First-principles data

We ran rSCAN on Ga₃NP₂ in P3m1, no. 156 and found that its volume is 17.5 Å³/atom. When AuLi₂ in Immm, no. 71 is calculated with HSE, the density of states within about 0.2 eV of the Fermi level is 0.221 states/eV per atom and the mean Fermi velocity is 9.666 10⁵ m/s. We ran GGA-PBEsol on BaZnIn₆ in P4/mmm, no. 123 and found that its density of states within about 0.2 eV of the Fermi level is 0.299 states/eV per atom. We ran r²SCAN-L on WMoCo in Imm2 (remark: doubtful: it includes the strain energy of another functional's geometry) and found that its formation energy is 0.34 eV/atom. When bcc In is calculated with vdW-DF2, the density of states within about 0.2 eV of the Fermi level is 0.581 states/eV per atom, the mean Fermi velocity is 10.80 10⁵ m/s, the shear modulus (Hill average) is 1.93 GPa, the Young's modulus (Hill average) is 5.57 GPa, the elastic constant C11 is 18.99 GPa and the elastic constant C12 is 16.04 GPa. In the lab, In (face-centred tetragonal, I4/mmm) shows a shear modulus of 3.73 GPa. In the lab, In (tetragonal (tI2), I4/mmm) shows a Young's modulus of 10.6 GPa (298 K). When AuAg₄ in Immm, no. 71 is calculated with HSE12, the volume is 17.7 Å³/atom. We ran OFR2 on Sc₃VRu₄ in R3̄m, no. 166 and found that its density of states within about 0.2 eV of the Fermi level is 0.588 states/eV per atom. We ran HSE06+D3 on C₂H₆N₁₀S₂ in P1̄, no. 2 (+1% biaxial strain parallel to (001), zero out-of-plane strain) and found that its calculated smallest direct gap is 3.496 eV, its energy relative to the unstrained cell is 0.164 meV/atom and its mean in-plane stress, positive in tension is 0.540 GPa.